First-principles data

When BiTe (space group P-3m1) is calculated with DFT-r2SCAN, the shear modulus of elasticity is 14.4 GPa and the Young's modulus is 36 GPa.
When Ni2AlSi3 (space group P-4m2, tetragonal) is calculated with DFT-r2SCAN, the net magnetization is 0.00 μ_B/atom.
We ran DFT-HSE06 on Sr3Mn2As2Te2 (space group R-3m, rhombohedral) and found that its theoretical lowest direct bandgap is 2.01 eV.
When MgAl2S4 (space group P-3m1, trigonal) is calculated with DFT-r2SCAN, the net magnetization is 0.00 μ_B/atom.
When MnFeRe2O8 (space group P-1, triclinic) is calculated with r2SCAN+U, the highest magnetic moment on any atom is 4.10 μB, the magnetization is 0.60 T and the FM stabilisation energy against the most favourable competing order is 16 meV per magnetic atom.
When LaMg3P3 (space group P63/mmc, hexagonal) is calculated with DFT-HSE06, the theoretical energy gap is 1.44 eV.
We ran DFT-r2SCAN on Lu2Cu3Al (space group P63/mmc) and found that its formation energy from the elements is -0.36 eV atom⁻¹.
We ran DFT-PBE on LiCoAlH5 (space group P4/nmm, tetragonal) and found that its formation energy from the elements is -0.21 eV atom⁻¹.
We ran DFT-r2SCAN on La2CuGaO6 (space group R-3, rhombohedral) and found that its ρ is 7.18 g cm⁻³, its ΔE vs. competing phases is 37 meV per atom and its E_coh is 5.74 eV atom⁻¹.
When Cs3Mo2I9 (space group R3m, rhombohedral) is calculated with r2SCAN+rVV10, the highest magnetic moment on any atom is 2.28 μB and the magnetization is 0.12 T.
We ran DFT-r2SCAN on KAlF4 (space group P2/c, monoclinic) and found that its formation energy from the elements is -3.59 eV atom⁻¹.
We ran DFT-PBE on Ca2Gd (space group P-3m1, trigonal) and found that its ρ is 3.44 g cm⁻³, its ΔE vs. competing phases is 103 meV per atom, its E_coh is 2.40 eV atom⁻¹ and its total DOS at the Fermi energy is 1.75 per eV per atom.
When Np3Ir2Ga9 (space group Imm2, orthorhombic) is calculated with DFT-r2SCAN, the atomic volume is 18.8 A^3/atom.
When Mn4TiO8 (space group C2/m, monoclinic) is calculated with r2SCAN+U, the net magnetization is 0.00 μ_B/atom.
We ran PBEsol+DMFT at 600 K with a fixed double counting, paramagnetic on Li5Mn3Sb4 (space group P-43m) (double counting: fixed, kelvin: 600) and found that its paramagnetic DMFT band gap is 0.0 eV, its largest long-lived local moment along one axis in paramagnetic DMFT is 4.1 μB and its largest DMFT instantaneous on-site magnetic moment (z component) is 4.16 μB.
When CoC4N3 (space group R-3c, rhombohedral) is calculated with DFT-r2SCAN, the highest magnetic moment on any atom is 1.88 μB, the magnetization is 0.27 T and the FM stabilisation energy against the most favourable competing order is 5 meV per magnetic atom.
We ran r2SCAN+rVV10 on Li2Si2Se5 (space group P21, monoclinic) and found that its formation energy from the elements is -0.82 eV atom⁻¹.
When Na2LiScO2(N3)2 (space group Cm) is calculated with r2SCANh, the theoretical lowest direct bandgap is 4.77 eV, the ρ is 2.50 g cm⁻³ and the ΔE vs. competing phases is 73 meV per atom.
We ran DFT-PBE on ZnMnCr2O6 (space group R3, rhombohedral) and found that its ρ is 5.39 g cm⁻³, its ΔE vs. competing phases is 49 meV per atom and its E_coh is 4.96 eV atom⁻¹.
We ran DFT-HSE06 on AgCuSe (space group Cmcm, orthorhombic) and found that its theoretical lowest direct bandgap is 1.44 eV.
When Tl3CrCl5 (space group Cmcm, orthorhombic) is calculated with r2SCAN+U+rVV10, the atomic volume is 26.5 A^3/atom.
We ran r2SCAN+rVV10 on Mn3Rh4Bi (space group Im-3m) and found that its atomic volume is 15.1 A^3/atom.
We ran r2SCAN+rVV10 on GdInI (space group P-3m1, trigonal) and found that its highest magnetic moment on any atom is 7.13 μB, its magnetization is 0.00 T and its FM stabilisation energy against the most favourable competing order is -23 meV per magnetic atom.
We ran DFT-r2SCAN on Li3VO4 (space group P-43n, cubic) and found that its net magnetization is 0.00 μ_B/atom.